- ZnMgSSe (Pm), -1.6% biaxial strain in the (001) plane: DD-r2SCANH calculated E_gap 3.70 eV
- PbTlIBr2 (Cmc2_1), on the lattice of CsPbIBr2: PBE0 calculated E_gap 4.06 eV
- InOsHf2 (P4/mmm): hybrid DFT (HSE06) calculated E_gap 0.00 eV
- Pd3Co3Fe (R3m): DFT-PBEsol calculated E_gap 0.00 eV